DFT results

r2SCAN+rVV10 run on dicobalt hexacarbonyl tert-butylacetylene adsorbed on Si(110), with one H on each top Si atom, coverage 0.60 per nm², intact finished: shortest adsorbate-surface H···H contact (non-bonded) = 2.20 angstrom